Computed values

- tetragonal ZnMg2O3 (space group I4/mmm, tetragonal), +1.5% biaxial strain in the (001) plane: DFT-PBEsol volume 10 Å³ per atom